DFT results

amorphous InGaZnO4 of low density (4.75 g/cm³), In atom (bonded to 4 O and 1 H; to 5 O without the defect; 2.07 Å from the defect) at an O vacancy holding two H (charge 0; as two H on metals; the missing O was bonded to 2 In, 1 Ga and 1 Zn; nearest metals Zn at 2.0 Å, Ga at 2.4 Å, In at 2.5 Å, In at 2.5 Å and Ga at 3.3 Å) | HSE06 on r²SCAN geometries (remark: such values missed their lab check, which had only other elements; a learned potential made the glass) | ¹¹⁵In NQCC (C_Q): 335 MHz